Simulation summary

Formula  System  Method  Remark  Oxygen-17 quadrupolar coupling C_Q [MHz]
low-density amorphous InGaZnO₄ (5.24 g/cm³)  O atom (bonded to 2 In, 1 Ga and 1 Zn; 2.78 Å from the defect) at an O vacancy (charge +2; the missing O was bonded to 2 In and 2 Zn; nearest metals Zn at 2.3 Å, Zn at 3.1 Å, In at 3.1 Å and In at 3.2 Å)  HSE06 on r2SCAN geometries  such values missed their lab check; a learned potential made the glass  1.72